crystal	case	theory	remark	Ga 2p XPS binding energy shift vs. the mean over Ga atoms in the defect-free film [eV]
InGaZnO4 with an amorphous structure	Ga atom (with a share of the trapped electrons; neighbours O at 1.93, 1.94, 2.07 and 2.31 Å; nearest metal Ga at 2.49 Å; 4.91 Å from the defect) at an O vacancy holding one H (charge -1; as H on metal; the missing O was bonded to 2 Ga and 1 Zn; nearest metals Ga at 1.9 Å, Zn at 2.1 Å, Ga at 2.7 Å, Ga at 3.1 Å and Zn at 3.4 Å)	LAK ΔSCF on r2SCAN geometries	not checked against measurements; a learned potential made the glass; it may ionize in a larger cell; metals trap two of the electrons, and in HSE06 such forms are almost never as stable as charge +1; without the cell's charged background, about 0.2 eV higher per unit of positive charge	-0.85